{"compound": "Si(100)-(2×1), with one H on each dimer atom", "system": "reaction Si-H* + Hf(MeCp)2Me(OMe) → Si-OMe* + HfH(MeCp)2Me (Hf(MeCp)2Me(OMe) = methoxo(methyl)bis(methylcyclopentadienyl)hafnium), 1.18 nm² cell, gas at 10 Pa", "method": "transition-state theory on rev-vdW-DF2//r2SCAN+rVV10", "remark": "this method missed its lab check on sticking probabilities; a higher saddle may lie on the way; an unconfirmed saddle; from a constrained structure, not a true saddle", "log10 k_fwd (k_fwd in s⁻¹, adsorbed reactant) at 250 °C": -3.1}
{"compound": "amorphous HfO2 with 6.7 OH/nm²", "system": "reaction O-H* + HfCpCl3 → O-Hf(C5H5)Cl2* + HCl (HfCpCl3 = trichloro(cyclopentadienyl)hafnium) at a full inhibitor layer of acetylacetone (enol) (bound by Hacac + OH* → C5H7O2* + H2O; 3.3 per nm²), 1.19 nm² cell, gas at 10 Pa", "method": "transition-state theory on HSE06-D3(BJ)//r2SCAN+rVV10", "remark": "not checked against measurements; a surface atom is drawn up, over an unknown barrier; an unconfirmed saddle; one patch of a glass that a learned potential made; with estimated vibrations", "log10 k_fwd (k_fwd in s⁻¹, adsorbed reactant) at 250 °C": -10.0}
{"compound": "pristine Cu(111)", "system": "bis(ethylcyclopentadienyl)ruthenium adsorbed on a full inhibitor layer of butanoic acid (bound by nPrCOOH → C4H7O2* + ½ H2; 6.1 per nm²), 1.48 nm² cell, gas at 10 Pa", "method": "transition-state theory on rev-vdW-DF2//r2SCAN+rVV10", "remark": "not checked against measurements; with estimated vibrations", "log10 of the equilibrium fractional coverage by the intact molecule at 250 °C, ignoring reactions": -10.9}
{"compound": "TiN(111) surface with 1 ML of NH at the lattice positions of the next N layer", "system": "reaction N-H* + MoOCl4 → N-MoOCl3* + HCl, 0.93 nm² cell", "method": "RPBE//r2SCAN+rVV10", "remark": "not checked against measurements; the path was followed in a higher electronic state", "adsorbed-product state energy with respect to the isolated reactants [eV]": 0.22, "energy of desorption of the volatile product [eV]": 0.04}
{"compound": "Al2O3 (amorphous, bare surface)", "system": "tetrakis(tert-butoxo)hafnium adsorbed, 1.11 nm² cell", "method": "HSE06-D3(BJ)//r2SCAN+rVV10", "remark": "not checked against measurements; crowded by its periodic images; one patch of a glass that a learned potential made", "E_ads of the molecule (negative = bound) [eV]": -4.00}
{"compound": "pristine Mo(110)", "system": "reaction Mo(CO)6 → Mo(CO)6* (between the inhibitors) at a full inhibitor layer of iodoethane (bound by EtI → C2H5* + I*; 2.6 per nm²), less one molecule per cell,, 1.54 nm² cell", "method": "r2SCAN+rVV10", "remark": "not checked against measurements; the inhibitors move aside, over an unknown barrier; the top is only an upper limit; the top may be a constrained point on the way into the layer", "apparent activation energy relative to the separated reactants [eV]": -1.18}
{"compound": "pristine Ru(0001)", "system": "reaction HfCp2Me2 → Hf(C5H5)Me2* + C5H5* (HfCp2Me2 = bis(cyclopentadienyl)dimethylhafnium) at a full inhibitor layer of butanethiol (bound by BuSH → C4H9S* + ½ H2; 5.7 per nm²), 1.57 nm² cell", "method": "rev-vdW-DF2//r2SCAN+rVV10", "remark": "not checked against measurements; a surface atom is drawn up, over an unknown barrier; from a constrained structure, not a true saddle", "apparent activation energy relative to the separated reactants [eV]": 6.39, "activation barrier from the adsorbed state [eV]": 6.87}
{"compound": "unpassivated (010)-oriented NiSi (Pnma axes, with b the smallest lattice constant)", "system": "reaction [C6H5N]H* + Ru(EtCp)2 → [C6H5N]Ru(EtCp)* + EtCpH (Ru(EtCp)2 = bis(ethylcyclopentadienyl)ruthenium) at a full inhibitor layer of aniline (bound by aniline → C6H6N* + H*; 2.7 per nm²), 1.13 nm² cell, gas at 10 Pa", "method": "transition-state theory on optB88-vdW//r2SCAN+rVV10", "remark": "not checked against measurements; from a constrained structure, not a true saddle; other bonds change too; the final products' energy is unknown; the slab has a lower form; with estimated vibrations", "log10 of net reaction events per site per second at 150 °C, disregarding competing reactions": -29.0, "log10 of net reaction events per site per second at 250 °C, disregarding competing reactions": -23.7, "log10 of net reaction events per site per second at 350 °C, disregarding competing reactions": -20.1}
{"compound": "a-SiO2 with 4.1 F/nm²", "system": "reaction MoOCl4 → MoOCl3* + Cl* (opening one of the surface's Si-O bonds), 1.45 nm² cell", "method": "optB88-vdW//r2SCAN+rVV10", "remark": "r2SCAN+rVV10 missed its lab check on barriers; a higher saddle may lie on the way; one patch of a glass that a learned potential made; the slab has a lower form", "activation barrier from the adsorbed state [eV]": 1.34, "apparent activation energy relative to the separated reactants [eV]": 0.48}
{"compound": "pristine Rh(111)", "system": "reaction [C6H5N]H* + Ru(EtCp)2 → [C6H5N]Ru(EtCp)* + EtCpH (Ru(EtCp)2 = bis(ethylcyclopentadienyl)ruthenium) at a full inhibitor layer of aniline (bound by aniline → C6H6N* + ½ H2; 3.0 per nm²), 0.99 nm² cell", "method": "optB88-vdW//r2SCAN+rVV10", "remark": "not checked against measurements; crowded by its periodic images; its electronic state is in doubt; r2SCAN+rVV10's magnetism here may be an artefact", "activation barrier from the adsorbed state [eV]": 2.48}
{"compound": "amorphous MoO3 with 4.1 OH/nm² (model of the native oxide on Mo)", "system": "reaction [C6H6N]* + Ru(EtCp)2 → EtCp* + [C6H6N]Ru(EtCp) (Ru(EtCp)2 = bis(ethylcyclopentadienyl)ruthenium) at a full inhibitor layer of aniline (bound by aniline + OH* → C6H6N* + H2O; 2.7 per nm²), 1.46 nm² cell, gas at 10 Pa", "method": "transition-state theory on HSE06-D3(BJ)//r2SCAN+rVV10", "remark": "not checked against measurements; a structure isn't fully relaxed; from a constrained structure, not a true saddle; one patch of a glass that a learned potential made; the product can fall back, so it assumes a further step that takes 1 s; with estimated vibrations", "log10 of net reaction events per site per second at 150 °C, disregarding competing reactions": -30.2, "log10 of net reaction events per site per second at 250 °C, disregarding competing reactions": -24.2, "log10 of net reaction events per site per second at 350 °C, disregarding competing reactions": -19.8}
{"compound": "2×1 reconstruction of the Si0.5Ge0.5 (100) surface terminated with one chlorine per dimerized atom", "system": "reaction SiCl4 → SiCl3* + Cl* (opening one of the surface's Si-Ge bonds), 1.22 nm² cell, gas at 10 Pa", "method": "transition-state theory on HSE06-D3(BJ)//r2SCAN+rVV10", "remark": "r2SCAN+rVV10 missed its lab check on sticking probabilities; one random arrangement of the alloy", "Arrhenius activation energy of the reaction from the adsorbed state at 250 °C [eV]": 3.10, "log10 k_fwd (k_fwd in s⁻¹, adsorbed reactant) at 250 °C": -17.7, "base-10 logarithm of the reverse rate coefficient in s⁻¹ at 250 °C": -1.6, "log10 of the site-normalised forward rate (s⁻¹) at 250 °C, reverse step neglected": -26.7}
{"compound": "pristine Co(0001)", "system": "reaction Hf(MeCp)2Me2 → Hf(MeCp)Me2* + MeCp* (Hf(MeCp)2Me2 = dimethylbis(methylcyclopentadienyl)hafnium), 1.47 nm² cell, gas at 10 Pa", "method": "transition-state theory on r2SCAN+rVV10", "remark": "this method missed its lab check on sticking probabilities; crowded by its periodic images; from a constrained structure, not a true saddle; with estimated vibrations", "log10 of net reaction events per site per second at 150 °C, disregarding competing reactions": -1.4, "log10 of net reaction events per site per second at 250 °C, disregarding competing reactions": 0.7, "log10 of net reaction events per site per second at 350 °C, disregarding competing reactions": 0.3, "log10 of net reaction events per site per second at 450 °C, disregarding competing reactions": -0.1}
{"compound": "pristine W(110)", "system": "reaction Ru(tmm)(CO)3 → C7H5O3Ru* + H* (by C-H scission; Ru(tmm)(CO)3 = tricarbonyl(trimethylenemethane)ruthenium) at a full inhibitor layer of butanethiol (bound by BuSH → C4H9S* + ½ H2; 6.1 per nm²), 1.48 nm² cell, gas at 10 Pa", "method": "transition-state theory on rev-vdW-DF2//r2SCAN+rVV10", "remark": "not checked against measurements; a structure isn't fully relaxed; from a constrained structure, not a true saddle; the final products' energy is unknown; with estimated vibrations", "log10 of net reaction events per site per second at 150 °C, disregarding competing reactions": -56.1, "log10 of net reaction events per site per second at 250 °C, disregarding competing reactions": -46.0, "log10 of net reaction events per site per second at 350 °C, disregarding competing reactions": -39.1}
{"compound": "clean p(2×2)-reconstructed Ge(100) surface with asymmetric dimers", "system": "reaction Si2H6 → SiH2(SiH3)* + H*, 1.28 nm² cell", "method": "r2SCAN+rVV10", "Si–Ge separation at the saddle point for the bond that forms [Å]": 2.73, "H–Ge separation at the saddle point for the bond that forms [Å]": 1.81, "dTS(Si–H) of the bond cleaved in the reaction [Å]": 1.75, "minimum possible magnitude of the transition state's imaginary frequency [cm⁻¹]": 222, "zero-point energy correction to the transition-state energy relative to the separated reactants [eV]": -0.06}
{"compound": "amorphous WO3 with 4.1 OH per nm² (a model of tungsten's native oxide)", "system": "reaction O-H* + Ru(tmm)(CO)3 → O-Ru(CO)3(tmm·H)* (Ru(tmm)(CO)3 = tricarbonyl(trimethylenemethane)ruthenium) at a full inhibitor layer of 3-hexyne (bound by hexyne + H* → C6H11*; 2.7 per nm²), less one molecule per cell,, 1.46 nm² cell", "method": "r2SCAN+rVV10", "remark": "one patch of a glass that a learned potential made", "Bader atomic charge of the O atom taking part in the reaction, at the transition state [e]": -0.97, "Bader atomic charge of the H atom taking part in the reaction, at the transition state [e]": 0.34, "Bader atomic charge of the Ru atom taking part in the reaction, at the transition state [e]": 0.94, "Bader atomic charge of the C atom taking part in the reaction, at the transition state [e]": -0.26}
{"compound": "pristine Ir(111)", "system": "reaction HfCl4 → HfCl3* + Cl* at a full inhibitor layer of butanethiol (bound by BuSH → C4H9S* + ½ H2; 5.7 per nm²), less one molecule per cell,, 1.59 nm² cell, gas at 10 Pa", "method": "transition-state theory on r2SCAN+rVV10", "remark": "not checked against measurements; with estimated vibrations", "Arrhenius activation energy of the reaction from the adsorbed state at 250 °C [eV]": 1.34, "log10 of the prefactor of the reaction from the adsorbed state in s⁻¹ at 250 °C": 13.1, "log10 k_fwd (k_fwd in s⁻¹, adsorbed reactant) at 250 °C": 0.2, "base-10 logarithm of the reverse rate coefficient in s⁻¹ at 250 °C": 3.2, "log10 of the site-normalised forward rate (s⁻¹) at 250 °C, reverse step neglected": -3.4}
{"compound": "native-oxide model for ruthenium consisting of a disordered RuO2 layer on Ru(0001) with 3.8 OH per square nanometre", "system": "reaction O-H* + Hf(NMe2)4 → O-Hf(NMe2)3* + HNMe2 (Hf(NMe2)4 = tetrakis(dimethylamido)hafnium) at a full inhibitor layer of acetylacetone (enol) (bound by Hacac + OH* → C5H7O2* + H2O; 2.5 per nm²), 1.57 nm² cell", "method": "rev-vdW-DF2//r2SCAN+rVV10", "remark": "not checked against measurements; its electronic state is in doubt; one patch of a glass that a learned potential made", "apparent activation energy relative to the separated reactants [eV]": -0.80, "activation barrier from the adsorbed state [eV]": 0.35, "shift of the transition-state energy by the inhibitor, inhibited less uninhibited surface, each at its best site [eV]": 1.99, "adsorbed-product state energy with respect to the isolated reactants [eV]": -0.68}
{"compound": "bare NiAl(110) slab", "system": "HfCl4 adsorbed on a full inhibitor layer of butanethiol (bound by BuSH → C4H9S* + ½ H2; 6.5 per nm²), 0.92 nm² cell, gas at 10 Pa", "method": "transition-state theory on optB88-vdW//r2SCAN+rVV10", "remark": "not checked against measurements; with estimated vibrations", "log10 of the equilibrium fractional coverage by the intact molecule at 250 °C, ignoring reactions": -9.1}
{"compound": "4H-SiC(0001) surface with one OH group bonded to each topmost Si", "system": "tetrakis(tert-butoxo)hafnium adsorbed, 1.80 nm² cell, gas at 10 Pa", "method": "transition-state theory on r2SCAN+rVV10", "remark": "not checked against measurements; on the hexagonally stacked one of this polytype's two terraces", "log10 of the equilibrium fractional coverage by the intact molecule at 250 °C, ignoring reactions": -7.9}
{"compound": "clean c-TaN(100), distorted", "system": "reaction Hf(NMe2)4 → C8H23HfN4* + H* (by C-H scission, on the surface's metal atoms; Hf(NMe2)4 = tetrakis(dimethylamido)hafnium) at a full inhibitor layer of 3-hexyne (bound by hexyne → C6H9* + ½ H2; 3.2 per nm²), less one molecule per cell,, 1.54 nm² cell", "method": "optB88-vdW//r2SCAN+rVV10", "remark": "not checked against measurements; an unconfirmed saddle; its electronic state is in doubt; the ideal slab's distortion is peculiar to this cell", "apparent activation energy relative to the separated reactants [eV]": -0.17, "activation barrier from the adsorbed state [eV]": 1.07, "shift of the transition-state energy by the inhibitor, inhibited less uninhibited surface, each at its best site [eV]": 2.79}
{"compound": "clean (111) surface of copper in comparison with amorphous TiO2 bearing 4.1 OH per square nanometer", "system": "initial uptake of bis(cyclopentadienyl)dimethylhafnium with no inhibitor, precursor at 10 Pa", "method": "transition-state theory on optB88-vdW//r2SCAN+rVV10 (no better than guessing on published processes)", "remark": "r2SCAN+rVV10 missed its lab check on sticking probabilities; first steps on ideal surfaces, not a film's selectivity; one patch of a glass that a learned potential made; the limits are for a further step that takes 1 s or no time; this approach missed its lab check on selectivity; uptake on Cu(111) may be too high", "lower bound on log10(r_uptake on Cu(111) / r_uptake on TiO2) at 150 °C": -9.4, "lower bound on log10(r_uptake on Cu(111) / r_uptake on TiO2) at 250 °C": -8.5, "lower bound on log10(r_uptake on Cu(111) / r_uptake on TiO2) at 350 °C": -7.8, "upper bound for the uptake rate on Cu(111) relative to that on TiO2, as log10, at 150 °C": -5.5, "upper bound for the uptake rate on Cu(111) relative to that on TiO2, as log10, at 250 °C": -5.6, "upper bound for the uptake rate on Cu(111) relative to that on TiO2, as log10, at 350 °C": -5.6}
{"compound": "wurtzite CoO(0001) with 5.7 bridging OH per nm² (a model of native cobalt oxide)", "system": "reaction O-H* + Mo(NtBu)2(NMe2)2 → O-Mo(NtBu)(NHtBu)(NMe2)2* (Mo(NtBu)2(NMe2)2 = bis(tert-butylimido)bis(dimethylamido)molybdenum), 1.40 nm² cell", "method": "r2SCAN+rVV10", "r(H–N) for the bond formed, product structure [Å]": 1.02, "r(Mo–O) for the bond formed, product structure [Å]": 1.98}
{"compound": "GaN(0001) with three OH and one H2O per four surface Ga atoms", "system": "reaction O-H* + Ru(EtCp)2 → O-Ru(EtCp)* + EtCpH (Ru(EtCp)2 = bis(ethylcyclopentadienyl)ruthenium), 1.05 nm² cell", "method": "r2SCAN+rVV10", "remark": "the polar slab has an unscreened field; the slab has a lower form", "r(Ru–O) for the bond formed, product structure [Å]": 2.21}
{"compound": "bare W-terminated (0001) surface of WC", "system": "reaction [C6H6N]* + Ru(tmm)(CO)3 → [C6H6N]Ru(tmm)(CO)2* + CO (Ru(tmm)(CO)3 = tricarbonyl(trimethylenemethane)ruthenium) at a full inhibitor layer of aniline (bound by aniline → C6H6N* + ½ H2; 3.4 per nm²), less one molecule per cell,, 0.88 nm² cell, gas at 10 Pa", "method": "transition-state theory on r2SCAN+rVV10", "remark": "not checked against measurements; from a constrained structure, not a true saddle; the layer has a lower form; with estimated vibrations", "log10 of the prefactor of the reaction from the adsorbed state in s⁻¹ at 250 °C": 13.1, "log10 k_fwd (k_fwd in s⁻¹, adsorbed reactant) at 250 °C": -11.3}
{"compound": "amorphous Ta2O5 carrying chemisorbed O-Ru(EtCp)* (from Ru(EtCp)(dmpd) + O-H*, Hdmpd eliminated), 4.7 OH per nm²", "system": "H2 adsorbed, 1.27 nm² cell, gas at 10 Pa", "method": "transition-state theory on HSE06-D3(BJ)//r2SCAN+rVV10", "remark": "not checked against measurements; a bond of the adsorbed molecule is much longer than in the gas; one patch of a glass that a learned potential made; the precursor's own reaction is doubtful; the slab has a lower form", "log10 of the equilibrium fractional coverage by the intact molecule at 250 °C, ignoring reactions": -6.1}
{"compound": "β-Si3N4(0001) with 6.0 Si-H and 6.0 NH per nm²", "system": "reaction Si-H* + Ru(dmbd)(CO)3 → Si-Ru(CO)3(dmbd·H)* (Ru(dmbd)(CO)3 = tricarbonyl(2,3-dimethylbutadiene)ruthenium), 1.50 nm² cell", "method": "r2SCAN+rVV10", "r(H–C) for the bond formed, product structure [Å]": 1.13, "r(Ru–Si) for the bond formed, product structure [Å]": 2.60}
{"compound": "pristine Pt(111)", "system": "reaction Hf(NMe2)4 → Hf(NMe2)3* + NMe2* (Hf(NMe2)4 = tetrakis(dimethylamido)hafnium) at a full inhibitor layer of pyridine (bound by pyridine → C5H4N* + ½ H2; 4.2 per nm²), less one molecule per cell,, 1.67 nm² cell, gas at 10 Pa", "method": "transition-state theory on optB88-vdW//r2SCAN+rVV10", "remark": "not checked against measurements; from a constrained structure, not a true saddle; with estimated vibrations", "log10 k_fwd (k_fwd in s⁻¹, adsorbed reactant) at 250 °C": -16.8}